Calculated properties

According to HSE, Ca3UN4 [P2/c] has a calculated direct band gap of 2.89 eV, a calculated band gap including spin-orbit coupling of 2.72 eV and a calculated E_g^dir (with SOC) of 2.73 eV. According to r²SCAN, NaPdAlF6 [P-31c] has a mean Pd spin magnetic moment including the spin polarization it induces of 2 μ_B.